HISS run on oxygen vacancy in amorphous In–Zn–O (In:Zn = 1:3), realization no. 6 of the 153-atom cell (remark: a learned potential made the glass; not checked against measurements) finished: E_CBM − ε(+2/0), each charge state in its own ground-state site = -0.19 eV
HISS run on chlorine substituting for oxygen in amorphous InGaZnO₄, oxygen position formerly bound to one gallium (1.82 Å) and two indium atoms (2.10, 2.11 Å) (remark: a learned potential made the glass; not checked against measurements; one site in one model) finished: trap depth Ec − Et (1-/1+) = -0.55 eV
HSE06 run on nitrogen substituting for oxygen in amorphous gallium zinc oxide with Ga:Zn = 2:1, at the oxygen site bound to gallium at 1.82 and 1.84 Å and to zinc at 1.95 Å before defect formation (remark: a learned potential made the glass; not checked against measurements, and a related check on crystals missed; the RPA puts such levels lower in energy; one site in one model) finished: trap depth Ec − Et (1-/1+) = 1.28 eV
rev-vdW-DF2 run on Sn atom occupying the N lattice site of a freestanding h-BN single layer (remark: the conduction band edge is a weakly bound state; such values missed their lab check) finished: trap depth Ec − Et (0/1+) = 3.69 eV, trap depth Ec − Et (1-/0) = 1.49 eV
HSE06 run on O vacancy in amorphous In–Ga–Zn–O with a cation ratio In:Ga:Zn of 1:3:6, realization no. 5 of the 154-atom cell (remark: a learned potential made the glass; not checked against measurements; the RPA puts such levels lower in energy) finished: E_CBM − ε(+2/0), each charge state in its own ground-state site = 0.03 eV
r²SCAN run on interstitial O in a non-crystalline In-Ga-Zn mixed oxide (In:Ga:Zn = 3:1:1 by moles of metal), at a site where it rests at charge 0 as a peroxide ion, with O bonded to In at 2.16 Å, In at 2.26 Å, In at 2.42 Å, and O bonded to In at 2.23 Å, In at 2.30 Å, In at 2.35 Å (remark: a learned potential made the glass; not checked against measurements, and a related check on crystals missed; the RPA puts such levels lower in energy; one site in one model) finished: trap depth Ec − Et (2-/0) = 0.26 eV
HSE06 run on nitrogen substituting for oxygen in amorphous indium zinc oxide with In:Zn = 1:2, O site, d(O–Zn) = 1.95, 2.03 Å and d(O–In) = 2.12, 2.51 Å in the pristine structure (remark: a learned potential made the glass; not checked against measurements, and a related check on crystals missed; the RPA puts such levels lower in energy; one site in one model; includes a lasting rearrangement of the glass) finished: trap depth Ec − Et (1-/1+) = 0.49 eV
HSE06 (relaxed in HSE06) run on substitutional N at the O site in a-InGaZnO with In:Ga:Zn = 1:1:4, on a fourfold-coordinated O site with Zn neighbors at 1.94, 1.99, 2.01 and 2.02 Å in the defect-free host (remark: a learned potential made the glass; not checked against measurements, and a related check on crystals missed; the RPA puts such levels lower in energy; one site in one model; may include the glass's own relaxation; includes a lasting rearrangement of the glass) finished: trap depth Ec − Et (1-/1+) = 0.75 eV
DD-PBE0 run on interstitial O₂ molecule in a-InGaO with In:Ga = 2:1, void-adjacent site where it sits as triplet O₂ in charge state 0, neither O bonded to a metal (remark: a learned potential made the glass; not checked against measurements, and a related check on crystals missed; one site in one model) finished: trap depth Ec − Et (1-/0) = 0.42 eV
HISS run on interstitial H in a non-crystalline In-Ga-Zn mixed oxide (In:Ga:Zn = 10:1:1 by moles of metal), site average (remark: a learned potential made the glass; not checked against measurements) finished: (+1/-1) CTL below the CBM (hydridic H only at charge -1) = -0.99 eV
HISS run on substitutional F at the O site in a-InGaZnO with In:Ga:Zn = 2:1:1, at the oxygen site bound to gallium at 1.83 and 1.88 Å and to indium at 2.12 Å before defect formation (remark: a learned potential made the glass; not checked against measurements; one site in one model) finished: trap depth Ec − Et (1-/1+) = -0.59 eV
r²SCAN run on nitrogen substituting for oxygen in amorphous indium gallium oxide with In:Ga = 3:1, O site, d(O–Ga) = 1.84, 1.98 Å and d(O–In) = 2.24, 2.43 Å in the pristine structure (remark: a learned potential made the glass; not checked against measurements, and a related check on crystals missed; a single hole may be bound too weakly; one site in one model) finished: trap depth Ec − Et (0/1+) = 0.04 eV, trap depth Ec − Et (1-/0) = 0.29 eV, trap level Et − Ev (0/1+) = 1.23 eV, trap level Et − Ev (1-/0) = 0.98 eV